First-principles data

Ca2ScZrO6 (space group P21/c, monoclinic) | r2SCAN | dNN(Zr–O): 2.08 angstrom | dNN(Sc–O): 2.10 angstrom | dNN(Ca–O): 2.32 angstrom
YSF (space group P63/mmc) | r2SCAN | average QTAIM atomic volume of Y: 13.7 Å^3 | average QTAIM atomic volume of S: 32.3 Å^3 | average QTAIM atomic volume of F: 13.3 Å^3
KCdZnCl5 (space group C2/c, monoclinic) | r2SCAN+rVV10 shifted to the HSE06 gap | refractive index n (λ → ∞): 1.73 | ε_inf: 2.98 | refractive index at a wavelength of 589 nm: 1.75 | long-wavelength birefringence: 0.026 | birefringence value (Δn) at λ = 589 nm: 0.029 | constringence: 38
CuCoIrO6 (space group P31c, trigonal) | r2SCAN+U | electron band mass: 3.80 mₑ
BaAgCuSe2 (space group Cmme) | r2SCAN+rVV10 (remark: elastically unstable) | stiffness coefficient c11: 70.0 GPa | stiffness coefficient c12: 30.4 GPa | stiffness coefficient c13: 35.7 GPa | stiffness coefficient c22: 108 GPa | stiffness coefficient c23: 52.4 GPa | stiffness coefficient c33: 75.7 GPa
Ba2ScNbS6 (space group R-3m, rhombohedral) | r2SCAN | me* (DOS): 0.26 mₑ | effective DOS Nc (T = 300 K): 3.4e+18 cm^-3 | energy separation between the two lowest conduction bands: 0.52 eV | hole effective mass: 0.78 mₑ | valence band DOS mass: 0.79 mₑ | effective density of states for holes at T = 300 K: 1.8e+19 cm^-3
Sn4Se3S (space group Pmn21) | r2SCAN+rVV10 shifted to the HSE06 gap | refractive index n (λ → ∞): 4.93 | ε_inf: 24.3 | refractive index at a wavelength of 589 nm: 5.11 | long-wavelength birefringence: 0.687 | birefringence value (Δn) at λ = 589 nm: 0.807 | E_onset (direct absorption, α = 1/μm): 0.65 eV
CaIrGeSi2 (space group I4mm, tetragonal) | r2SCAN | Re εr at 633 nm wavelength: -7.1 | imaginary part of the dielectric constant at a wavelength of 633 nm: 17
Cm4NiRh3 (space group Pmm2, orthorhombic) | r2SCAN | ρλ figure of merit along the worst transport axis: 28.1 ×10⁻¹⁶ Ω m²
NaAg2CeCl8 (space group P2/m) | r2SCAN+rVV10 | Cl 3p-band center vs. VBM (occupied states): -2.51 eV
MnPd14Ge (space group Amm2, orthorhombic) | r2SCAN | average QTAIM atomic volume of Mn: 10.4 Å^3 | average QTAIM atomic volume of Pd: 15.3 Å^3 | average QTAIM atomic volume of Ge: 13.4 Å^3
PbU2S5 (space group P21/c, monoclinic) | r2SCAN shifted to the HSE06 gap | calculated absorption onset relative to the band gap: 0.01 eV | E_onset (direct absorption, α = 10/μm): 1.89 eV | direct optical absorption coefficient α at λ = 589 nm: 16 per μm | ideal solar conversion efficiency of a 0.5 micron thick PV cell without phonon-assisted absorption: 25.1 %
erbium iron borate (space group R32, rhombohedral) | r2SCAN+U | Er 5d PDOS per atom integrated over occupied states: 1.1 | Er 5d-band center vs. VBM (occupied states): -3.51 eV | Fe 3d PDOS per atom integrated over occupied states: 5.6 | Fe 3d-band center vs. VBM (occupied states): -5.82 eV | B 2p PDOS per atom integrated over occupied states: 1.0 | B 2p-band center vs. VBM (occupied states): -4.84 eV
La3Cu4P4O2 (space group I4/mmm) | r2SCAN | La 5d partial density of states at the Fermi level per eV per La atom: 0.13 | La 4f partial density of states at the Fermi level per eV per La atom: 0.074 | Cu 3d partial density of states at the Fermi level per eV per Cu atom: 0.19 | P 3p partial density of states at the Fermi level per eV per P atom: 0.44 | O 2p partial density of states at the Fermi level per eV per O atom: 0.035
RhPdSn (space group P63/mmc) | r2SCAN | absorption cross section per unit volume of a small sphere in water from 400 to 700 nm: 21 μm²/μm³ | absorption cross section per unit volume of a small sphere in water from 700 to 1350 nm: 6.8 μm²/μm³
Ac2MgCrO6 (space group P21/c, monoclinic) | r2SCAN+U | magnetisation μ0M: 0.19 T